{"formula": "amorphous SiO2 with 4.1 OH per nm²", "case": "reaction O-H* + O-GaCl2* → (O)2GaCl* + HCl (later ligand exchange; following O-H* + GaCl3 → O-GaCl2* + HCl; the grafted Ga is bonded to one O and one OH of the surface), 1.45 nm² cell", "xc": "transition-state theory on RPBE//r2SCAN+rVV10", "remark": "r2SCAN+rVV10 missed its lab check on barriers; one patch of a glass that a learned potential made", "log10 of the rate constant of crossing the barrier in s⁻¹ (100 °C)": -3.5, "log10 of the rate constant of crossing the barrier in s⁻¹ (200 °C)": 0.1, "log10 of the rate constant of crossing the barrier in s⁻¹ (300 °C)": 2.4, "log10 of the rate constant of crossing the barrier in s⁻¹ (400 °C)": 4.1}
{"formula": "β-Si3N4(0001) terminated with 6.0 NH2 and 6.0 NH groups per nm²", "case": "reaction N-H* + N-Zr(NMe2)3* → (N)2Zr(NMe2)2* + HNMe2 (later ligand exchange; following N-H* + Zr(NMe2)4 → N-Zr(NMe2)3* + HNMe2; the grafted Zr is bonded to one NH and one NH2 of the surface), 1.50 nm² cell", "xc": "transition-state theory on HSE06-D3(BJ)//r2SCAN+rVV10 with a ωB97M-V cluster correction", "remark": "r2SCAN+rVV10 missed its lab check on barriers; may be largely strain", "log10 of the rate constant of crossing the barrier in s⁻¹ (100 °C)": 4.0, "log10 of the rate constant of crossing the barrier in s⁻¹ (200 °C)": 5.9, "log10 of the rate constant of crossing the barrier in s⁻¹ (300 °C)": 7.1, "log10 of the rate constant of crossing the barrier in s⁻¹ (400 °C)": 8.0}